With MEAM (force field), we obtain for a (101)-oriented surface of Ni5Cu [P4/mmm, No. 123] (4.8 Å slab) a surface energy of 1.8 J/m2.
With MACE-MPA-0 (machine-learned potential), we obtain for the (11-20) surface of In2CoNiSb2 [R3m] (4.3 Å film) a surface energy of 0.7 J/m2.
Calculations on the (110) surface of Pd3Te2 [Cmcm] (14.8 Å film) with DFT (LDA) (remark: doubtful: it includes the strain energy of another functional's geometry) yield a surface energy of 1.0 J/m2.
Calculations on the (110) surface of YHfCu4 [P4/mmm] (9.4 Å film) with DFT-HSE06 (remark: doubtful: it includes the strain energy of another functional's geometry) yield a surface energy of 1.3 J/m2.
Calculations on the (101) surface of Y3ScAg2 [P4/mmm] (13.6 Å film) with DFT (LDA) (remark: doubtful: it includes the strain energy of another functional's geometry) yield a surface energy of 1.3 J/m2.
With DFT-PBEsol, we obtain for the (100) surface of In2BSb3 [I-4m2] (6.4 Å film) a surface energy of 0.5 J/m2.
With DFT-r2SCAN, we obtain for a (100)-oriented surface of Rh3In [Pmmn, No. 59] (6.8 Å slab) a surface energy of 1.5 J/m2.
With DFT-r2SCAN, we obtain for the (11-20) surface of YTaN2 [P63/mmc] (4.7 Å film) a surface energy of 2.4 J/m2.
Calculations on a (110)-oriented surface of TiTa4Mo5 [P4/mmm, No. 123] (4.5 Å slab) with HISS (remark: doubtful: it includes the strain energy of another functional's geometry) yield a surface energy of 3.1 J/m2.
Calculations on a (100)-oriented surface of AuCu5 [Cmmm, No. 65] (7.3 Å slab) with EAM (force field) yield a surface energy of 1.4 J/m2.
With PET-OMat-S (machine-learned potential), we obtain for a (110)-oriented surface of CoGaGe [F-43m, No. 216] (9.8 Å slab) a surface energy of 1.1 J/m2.
With DFT-r2SCAN, we obtain for a (110)-oriented surface of Ir3Pt [P4/mmm, No. 123] (9.6 Å slab) a surface energy of 2.8 J/m2.
Calculations on a (11-20)-oriented surface of BaAgSi [P6_3/mmc, No. 194] (6.6 Å slab) with DFT-HSE06 (remark: doubtful: it includes the strain energy of another functional's geometry) yield a surface energy of 0.7 J/m2.
With r2SCAN+rVV10, we obtain for a (11-20)-oriented surface of NiCu5 [P-3m1, No. 164] (5.0 Å slab) (remark: doubtful: it includes the strain energy of another functional's geometry) a surface energy of 2.3 J/m2.
Calculations on a (11-20)-oriented surface of La2Pd2SiAs [P-6m2, No. 187] (10.7 Å slab) with DFT-HSE06 (remark: doubtful: it includes the strain energy of another functional's geometry) yield a surface energy of 1.3 J/m2.
With HSEsol, we obtain for a (10-10)-oriented surface of BaCu2Al [P6_3/mmc, No. 194] (11.1 Å slab) (remark: doubtful: it includes the strain energy of another functional's geometry) a surface energy of 1.1 J/m2.
Calculations on a (10-10)-oriented surface of VSn [P6/mmm, No. 191] (12.5 Å slab) with DFT-HSE06 (remark: doubtful: it includes the strain energy of another functional's geometry) yield a surface energy of 1.6 J/m2.
With r2SCAN+rVV10, we obtain for a (111)-oriented surface of Cs2MnBr6 [Fm-3m, No. 225] (12.2 Å slab) (remark: doubtful: it includes the strain energy of another functional's geometry) a surface energy of 0.2 J/m2.
With PET-OMat-S (machine-learned potential), we obtain for a (001)-oriented surface of Cu2Al [I4_1/amd, No. 141] (11.1 Å slab) a surface energy of 1.4 J/m2.
With MACE-MPA-0 (machine-learned potential), we obtain for a (010)-oriented surface of Au3GeSb [P-1, No. 2] (12.4 Å slab) (remark: doubtful) a surface energy of 0.3 J/m2.
Calculations on a (10-10)-oriented surface of CaZnSn [P6_3mc, No. 186] (4.0 Å slab) with DFT-r2SCAN yield a surface energy of 0.9 J/m2.
Calculations on a (100)-oriented surface of PbCdSnTe3 [Imm2, No. 44] (6.6 Å slab) with PET-OMat-S (machine-learned potential) yield a surface energy of 0.4 J/m2.
With DFT-HSE06, we obtain for a (010)-oriented surface of K2BC3N3 [Fdd2, No. 43] (6.6 Å slab) a surface energy of 0.2 J/m2.
With DFT-HSE06, we obtain for a (100)-oriented surface of BaScAu [P4/nmm, No. 129] (9.6 Å slab) (remark: doubtful: it includes the strain energy of another functional's geometry) a surface energy of 0.7 J/m2.